| Formula | Symmetry | Functional | Shear modulus of elasticity [GPa] | Modulus of elasticity [GPa] |
|---|---|---|---|---|
| Ag3As6La3LiMg2 | P31m | PBEsol | 33 | 85 |
| AsHg2K12Te5 | R-3m | r2SCAN+rVV10 | 8 | 21 |
| As3InO6 | P21 | r2SCAN | 11 | 27 |
| ReTeSe | P-1 | r2SCAN+rVV10 | 32 | 79 |
| La4IrCu2Si3HCl | R3m | PBEsol | 40 | 104 |
| Ge2SiVW4 | I4/mcm | PBEsol | 127 | 329 |
| BiYZr | I4/mmm | r2SCAN+rVV10 | 43 | 109 |
| BaHf6N9 | P2/m | r2SCAN | 79 | 203 |
| AsMo3 | P4/nmm | r2SCAN | 112 | 276 |
| GeTe3Y4 | Cmmm | r2SCAN | 39 | 96 |
| SnWO4 | Pnna | LDA | 42 | 109 |
| Cu3LiO8P4Y8 | P-3m1 | r2SCAN | 66 | 169 |
| ScRhGe | P-62m | r2SCAN | 79 | 202 |
| AgO4V | P-1 | r2SCAN+U | 51 | 132 |
| molybdenum tetraboride (MoB4) | P63/mmc | r2SCAN+rVV10 | 228 | 542 |
| O24Ti9W2 | C222 | r2SCAN+U | 52 | 141 |